A defect pair of a hafnium monovacancy and hafnium-site tungsten in monoclinic hafnium(IV) oxide (space group P2₁/c, #14) (charge -3, spin 1/2, about C1 symmetry, nucleus: O with 3 Hf at 2.08 to 2.27 Å and 1 W at 2.31 Å, 2.31 Å from the atom with the most spin) was studied in HSE06, where its Fermi contact hyperfine coupling a_iso of ¹⁷O equals -3.64 MHz, its ¹⁷O dipolar hyperfine coupling T (A∥ = a_iso + 2T) equals -3.08 MHz, its electric quadrupole interaction constant eQV_zz/h of O-17 equals -1.18 MHz, its nuclear quadrupole coupling asymmetry η equals 0.59, its Voronoi spin population of the atom equals 0.026 electrons and its site-projected net spin of p character (PAW sphere) equals 0.006 electrons. A gain peak (mostly the symmetric C-H stretch of CH3 bonded to C) in the infrared difference spectrum (after less before, reacting groups only, field normal to the surface, 20 cm-1 line width) of the step Si-H* + Hf(MeCp)2Me(OMe) → Si-Hf(MeCp)2(OMe)* + CH4 on H-terminated Si(100)-(2×1) (one H per dimer atom) (simulation cell of 1.2 nm²) was studied in r2SCAN+rVV10 (remark: the product may have lower forms), where its wave number (harmonic) equals 3015 cm⁻¹.